{"formula": "ZnBe2SSe2", "sg": "Cmc21", "xc": "HSE06 hybrid DFT", "calculated band gap [eV]": 4.15}
{"formula": "In7P2As3Sb2", "sg": "R3m", "xc": "optB86b-vdW", "calculated band gap [eV]": 0.00}
{"formula": "RuV3", "sg": "Immm", "case": "with the lattice vectors of Nb3Ru", "xc": "HSE06 hybrid DFT", "calculated band gap [eV]": 0.00}
{"formula": "Sc2InGaO6", "sg": "P-3m1", "case": "-2% uniaxial strain along [0001]", "xc": "GGA-PBEsol", "volume [A^3/atom]": 12.0}
{"formula": "AuRbSeTe2", "sg": "C2/c", "xc": "MACE-MPA-0 (machine-learned potential)", "ΔHf [eV per atom]": -0.45}
{"formula": "Li6SbAs", "sg": "P4/mmm", "xc": "PET-OMat-S+D3(BJ) (machine-learned potential)", "volume [A^3/atom]": 14.6}
{"formula": "VMnInF6", "sg": "P312", "xc": "r2SCAN meta-GGA", "remark": "doubtful: the run may have ended in a false, metastable or unconverged electronic or spin state", "ΔHf [eV per atom]": -2.77}
{"formula": "ScZrSi2As2", "sg": "P4mm", "xc": "r2SCAN+SOC", "volume [A^3/atom]": 18.3}